First-principles data

1. rhombohedral yttrium oxyfluoride in R-3m, #166: PBEsol, at the ground state's structure estimated depth of Ce³⁺'s 5d level below the conduction band 0.68 eV